First-principles data

## hexagonal La2O3 (space group P-3m1), Mn on La's site, charge -1, spin 5/2, about C3v symmetry, nucleus: La with 7 O at 2.39 to 2.73 Å, 5.83 Å from the atom with the most spin, mean of 3 alike
HSE06 results
remark: hardly checked against measurements for such a metal; the isotropic part lacks core polarization
principal ¹³⁹La hyperfine value (smallest in size): 0.23 MHz
principal ¹³⁹La hyperfine value (middle in size): 0.25 MHz
principal ¹³⁹La hyperfine value (largest in size): 0.57 MHz